First-principles data

At the r2SCAN level, a solute O atom at the [001] symmetric tilt CSL boundary Σ17(410) in fcc Cu (one solute atom per 0.79 nm²) (remark: only its sign was checked against measurements) shows a Rice-Wang strengthening energy per solute atom (positive = strengthening, negative = embrittling), solute left at its as-cleaved site of -0.91 eV and a change in work of separation per unit area (solute left in its as-cleaved position) of -0.18 J/m².
At the RPBE level, Ta-doped Σ5 (210)[001] symmetric tilt grain boundary of bcc Mo (one solute atom per 0.89 nm²) (remark: only its sign in r2SCAN was checked against measurements) shows a solute-induced change in the work of separation per solute atom in the Rice-Wang model, lowest-energy site on either fracture surface (negative = embrittling) of 0.12 eV.
At the r2SCAN level, hcp Ru (10$\bar{1}$3)[1$\bar{2}$10] symmetric tilt grain boundary containing Cl (one solute atom per 0.67 nm²) (remark: only its sign was checked against measurements; the host has moments that may be an artifact) shows a solute-induced change in the work of separation per solute atom in the Rice-Wang model, lowest-energy site on either fracture surface (negative = embrittling) of -5.16 eV and a change in the Griffith work of interfacial separation due to the solute (most stable site on either fracture surface) of -1.24 J/m².
According to RPBE, S on the Cu sublattice at the metastable structure of the Σ5 (310)[001] symmetric tilt boundary in θ-CuAl$_2$ (one solute atom per 0.91 nm²) (remark: not checked against measurements) has a Rice-Wang strengthening energy per solute atom (positive = strengthening, negative = embrittling), solute left at its as-cleaved site of -0.70 eV.
According to PBEsol, F at the coincidence interface of Mo(110) with β-Si3N4(0001) (one solute atom per 1.05 nm², matched at 15:2 surface cells, rotated by 19.5°, Si3N4 strained by 3.6% and 1.5%) (remark: the same calculation in r2SCAN missed its lab check; an idealized interface, with no sites tried inside the Si3N4; a lower, rearranged form isn't counted; the fracture surfaces are metastable) has a Rice-Wang strengthening energy per solute atom (positive = strengthening, negative = embrittling), solute remaining on the Mo surface of -0.92 eV.